Computed values

Within HSE06-D3(BJ)//r²SCAN+rVV10, the reaction O-H* + MoO2Cl2 → O-MoO2Cl* + HCl at a full inhibitor layer of aniline (bound by aniline + OH* → C6H6N* + H2O; 4.5 per nm²) on a-Al2O3 (7.2 OH/nm²) (supercell area of 1.11 nm²) (remark: not checked against measurements; an unconfirmed saddle; one patch of a glass that a learned potential made; the slab has a lower form) is found to have a transition-state level, with the zero of energy at the separated reactants of 1.75 eV and a surface reaction barrier starting from the adsorbed state of 2.13 eV.
The reaction Ru(EtCp)(NC4H4) → Ru(NC4H4)* + EtCp* (Ru(EtCp)(NC4H4) = (ethylcyclopentadienyl)(pyrrolyl)ruthenium) on bare Cu(111) (0.88 nm² cell) was studied in RPBE//r²SCAN+rVV10 (remark: r2SCAN+rVV10 missed its lab check on barriers; crowded by its periodic images; the saddle may be that of another motion), where its transition-state level, with the zero of energy at the separated reactants equals 3.39 eV.
Within r²SCAN+rVV10, the reaction HfCpCl3 → C5H4Cl3Hf* + H* (by C-H scission; HfCpCl3 = trichloro(cyclopentadienyl)hafnium) on Ru(0001) (clean surface) (supercell area of 1.01 nm²) (remark: this method missed its lab check on barriers) is found to have a transition-state level, with the zero of energy at the separated reactants of -2.52 eV.
Within rev-vdW-DF2//r²SCAN+rVV10, the reaction HfCl4 → HfCl3* + Cl* at a full inhibitor layer of bis(dimethylamino)dimethylsilane (bound by SiMe2(NMe2)2 + H* → SiC4H12N* + C2H7N; 1.7 per nm²) on a-HfO2 (6.7 OH/nm²) (supercell area of 1.19 nm²) (remark: not checked against measurements; includes a rearrangement of the surface; one patch of a glass that a learned potential made) is found to have a transition-state level, with the zero of energy at the separated reactants of -0.77 eV, a surface reaction barrier starting from the adsorbed state of 1.02 eV, a change in transition-state energy due to the inhibitor (inhibited − uninhibited, most favorable site on each) of 0.99 eV and a final-state energy with products adsorbed, relative to reactants at infinite separation of -0.87 eV.
The reaction O-H* + Ru(chd)(CO)3 → O-Ru(CO)3(chd·H)* (Ru(chd)(CO)3 = tricarbonyl(1,3-cyclohexadiene)ruthenium) at a full inhibitor layer of (dimethylamino)trimethylsilane (bound by SiMe3(NMe2) + H* → SiC3H9* + C2H7N; 0.7 per nm²) on methylated a-SiO2 (SiOCH model) with 2.8 Si-CH3 and 1.4 OH per nm² (supercell area of 1.45 nm²) was studied in ωB97M-V//r²SCAN+rVV10 (remark: not checked against measurements; from a constrained structure, not a true saddle; one patch of a glass that a learned potential made; the slab may have a lower form), where its transition-state level, with the zero of energy at the separated reactants equals 3.39 eV, its surface reaction barrier starting from the adsorbed state equals 4.09 eV and its change in transition-state energy due to the inhibitor (inhibited − uninhibited, most favorable site on each) equals 2.83 eV.
The reaction N-H* + Hf(NMe2)4 → N-Hf(NMe2)3* + HNMe2 (Hf(NMe2)4 = tetrakis(dimethylamido)hafnium) at a full inhibitor layer of butanoic acid (bound by nPrCOOH + NH2* → C4H7O2* + NH3; 4.3 per nm²), less one molecule per cell, on amorphous Si3N4 film surface with NH2 and NH site densities of 4.3 and 4.3 nm⁻², respectively (supercell area of 1.16 nm²) was studied in optB88-vdW//r²SCAN+rVV10 (remark: not checked against measurements; an unconfirmed saddle; its edge-sharing tetrahedra may be unusually reactive; one patch of a glass that a learned potential made; the slab has a lower form), where its transition-state level, with the zero of energy at the separated reactants equals 1.09 eV, its surface reaction barrier starting from the adsorbed state equals 2.07 eV and its change in transition-state energy due to the inhibitor (inhibited − uninhibited, most favorable site on each) equals 2.03 eV.
The reaction Si-O + H2O → Si-OH + H-O of one molecule with one Si-O bond in Si32P4O74 model of phosphosilicate glass with one phosphorus atom per eight silicon atoms (one typical bond, r = 1.62 Å, θ(Si–O–Si) = 137°, nearest neighbors of attacked Si: 4 O, of leaving O: 2 Si) was studied in rev-vdW-DF2 on r²SCAN+rVV10 geometries (remark: barely checked against measurements; the glass is a bond-switching model; probably about 0.2 eV too low, to judge by coupled cluster on molecules; includes a lasting rearrangement of the glass), where its reaction barrier measured from the free molecule and the empty glass equals 1.36 eV.
Within r²SCAN+rVV10, the reaction RuO4 → RuO3* + O* at a full inhibitor layer of CF3COOH (bound by CF3COOH → C2O2F3* + ½ H2; 5.6 per nm²) on bare TiN(100) (1.78 nm² cell) (remark: not checked against measurements; other bonds change too; the inhibitors move aside, over an unknown barrier; the top may be a constrained point on the way into the layer) is found to have a transition-state level, with the zero of energy at the separated reactants of 1.11 eV and a change in transition-state energy due to the inhibitor (inhibited − uninhibited, most favorable site on each) of 8.09 eV.
The reaction Mo(CO)6 → Mo(CO)5* + CO* at a full inhibitor layer of trimethoxy(propyl)silane (bound by Si(nPr)(OMe)3 → SiC5H13O2* + CH2O* + ½ H2; 2.0 per nm²), less one molecule per cell, on W(110) (clean surface) (supercell area of 1.48 nm²) was studied in r²SCAN+rVV10 (remark: not checked against measurements; from a constrained structure, not a true saddle; the reference layer relaxed to a lower form), where its transition-state level, with the zero of energy at the separated reactants equals -4.84 eV and its change in transition-state energy due to the inhibitor (inhibited − uninhibited, most favorable site on each) equals 0.76 eV.
Within optB88-vdW//r²SCAN+rVV10, the reaction [C5H13O2Si]* + Ru(EtCp)2 → EtCp* + [C5H13O2Si]Ru(EtCp)* (Ru(EtCp)2 = bis(ethylcyclopentadienyl)ruthenium) at a full inhibitor layer of trimethoxy(propyl)silane (bound by Si(nPr)(OMe)3 + H* → SiC5H13O2* + CH4O; 2.3 per nm²) on hydroxylated m-ZrO2(-111) with 4.5 bridging OH/nm² (supercell area of 1.33 nm²) (remark: not checked against measurements; from a constrained structure, not a true saddle) is found to have a transition-state level, with the zero of energy at the separated reactants of 4.39 eV and a surface reaction barrier starting from the adsorbed state of 5.21 eV.
Within PBE0-D3(BJ) on r²SCAN+rVV10 geometries, the reaction Si-O + HCl → Si-Cl + H-O of one molecule with one Si-O bond in amorphous Si2N2O (at one 1.6 Å bond picked as typical, with the attacked Si bonded to 3 O and 1 N, and the leaving O to 2 Si at an angle of 145° to the bond) (remark: barely checked against measurements; a learned potential made the glass; other bonds change too; probably about 0.2 eV too low, to judge by coupled cluster on molecules; the attacked bond doesn't fully break) is found to have a reaction barrier measured from the free molecule and the empty glass of 3.02 eV and a barrier height from the molecule's lowest-energy configuration adjacent to the bond of 1.21 eV.
Within rev-vdW-DF2//r²SCAN+rVV10, the reaction [C6H5N]H* + ZnEt2 → [C6H5N]ZnEt* + C2H6 (ZnEt2 = diethylzinc) at a full inhibitor layer of aniline (bound by aniline → C6H6N* + ½ H2; 2.6 per nm²) on Mo(110) (clean surface) (supercell area of 1.54 nm²) (remark: not checked against measurements) is found to have a transition-state level, with the zero of energy at the separated reactants of 1.01 eV.